First-principles data

| formula | system | method | remark | result |
|---|---|---|---|---|
| interstitial O near the a-HfO₂/a-Al₂O₃ interface | distance to interface 1 = 1.8 Å, in a-HfO₂, local coordination 2 Al + 1 O at q = +2, 4 Al at q = -2 | TASK | one site in one model; one charge is only metastable; the glass itself may hold the carrier; the defect moves or rebonds away from this site; its depth differs with its charge; the same calculation in HSE06 missed its lab check | (+2/+1) charge transition level above the VBM of amorphous HfO₂ -0.17 eV; (+2/0) charge transition level above the VBM of amorphous HfO₂ -0.07 eV |
| oxygen vacancy with incorporated hydrogen near the interface of amorphous HfO₂ on amorphous SiO₂, model 2 | 1.0 Å into the a-HfO₂ from interface 1 | HSE | one site in one model; a metastable level; the passivant doesn't stay bonded at the defect; its depth differs with its charge; this method missed its lab check | (+2/+1) charge transition level above the VBM of amorphous HfO₂ 1.74 eV |